With r2SCAN, we obtain for LiBeSb [F-43m, no. 216] an electronic permittivity by r2SCAN of 11.49.
Calculations on WBSe3 [R-3m, no. 166] with r2SCAN yield an electronic permittivity by r2SCAN of 9.97.
Calculations on KBaBi [F-43m, no. 216] with r2SCAN yield an electronic permittivity by r2SCAN of 6.06.
With r2SCAN, we obtain for CuAu-ordered GaAlAs2 [P-4m2] an electronic permittivity by r2SCAN of 9.66.
Calculations on wurtzite Ge0.5Si0.5 [P6_3mc, no. 186] with r2SCAN yield an electronic permittivity by r2SCAN of 12.55.
Calculations on BeSnO3 [Cmcm, no. 63] with r2SCAN yield an electronic permittivity by r2SCAN of 3.59.
With r2SCAN, we obtain for Te3Se3 [R3, no. 146] an electronic permittivity by r2SCAN of 18.01.
With r2SCAN, we obtain for ZnBe3Se4 [P6_3mc, no. 186] an electronic permittivity by r2SCAN of 5.77.
With r2SCAN, we obtain for Tl5VO5 [P1] an electronic permittivity by r2SCAN of 6.59.
With r2SCAN, we obtain for GaAlO3 [Pnma, no. 62] an electronic permittivity by r2SCAN of 3.35.
Calculations on YFe3RhAs12 [P2/c, no. 13] with r2SCAN yield an electronic permittivity by r2SCAN of 25.26.
Calculations on LiYCd2Te4 [P3m1, no. 156] with r2SCAN yield an electronic permittivity by r2SCAN of 6.76.